First-principles data

geminally hydroxylated α-quartz SiO2(0001) (9.7 silanols per nm²) after 9.7 OH per nm² have been replaced with F, reaction OH(surface) + HF(g) → F(surface) + H2O(g), 1.44 nm² cell / rev-vdW-DF2//r²SCAN+rVV10 (remark: not checked against measurements) / mean reaction energy (from zero up to this coverage) -0.17 eV / mean reaction energy (from 6.3 per nm² up to this coverage) -0.19 eV